{"compound": "cubic C4H12Br4FeAs", "space_group": "F-43m, no. 216", "method": "DFT-LDA", "magnetic moment per atom [Bohr magnetons per atom]": 0.23}